Simulation summary

At the r2SCAN+rVV10 level, La<sub>3</sub>CSb [Pm-3m] shows a calculated energy gap of 0.00 eV.
According to HSE, LaMgNTe [P4/nmm] has a calculated energy gap of 0.00 eV.